NaSmS₂ (R-3m) / r²SCAN / magnetic moment: 1.25 μ_B/atom
MgCoO₂ (Pmn2₁) / PBEsol (remark: not the ground state) / magnetic moment: 0.75 μ_B/atom
Gd₂Ga₂Ge₅ (C2/m) / PBE+U / magnetic moment: 0.00 μ_B/atom
HfMn3Fe3SiGe5 (P2), +1.6% biaxial strain in the (100) plane, other dimensions held / PBEsol / magnetic moment: 0.77 μ_B/atom
VSe₂ (vanadium(IV) selenide), free-standing 2D crystal, using the NbSe₂ cell parameters / PBE / magnetic moment: 0.34 μ_B/atom
SbVTe4 (P63/mmc) / vdW-DF-C09 / magnetic moment: 0.20 μ_B/atom
NdB₆ (neodymium hexaboride) (Pm-3m) / r²SCAN / magnetic moment: 0.48 μ_B/atom
La₂ScTiO₆ (P4/mmm) / PBE (remark: doubtful) / magnetic moment: 0.05 μ_B/atom
Gd2Pt2Ge (Fdd2) / PBE+U / magnetic moment: 2.98 μ_B/atom
Ba3CaCo2O6 (Cm) / PBE+U / magnetic moment: 0.00 μ_B/atom
Fe₂Pt₃Ni (P2/m), shear strain of +3% between the [001] and [010] directions / PBEsol / magnetic moment: 1.30 μ_B/atom
WMoCo₆ (P-6m2), +1% uniaxial deformation along [0001] / PBE / magnetic moment: 0.24 μ_B/atom
YCrO₃ (yttrium orthochromite) (Pnma), spin-polarized, FM / LDA (VWN)+U / magnetic moment: 0.60 μ_B/atom
VWO₅ (I4mm), using the HfWO₅ cell parameters / PBEsol / magnetic moment: 0.13 μ_B/atom
Cr₂SeTe (P4mm), +0.8% uniaxial deformation along [100] / rev-vdW-DF2 / magnetic moment: 0.16 μ_B/atom
V₃PdHg₈ (P4/mmm) / PBEsol / magnetic moment: 0.76 μ_B/atom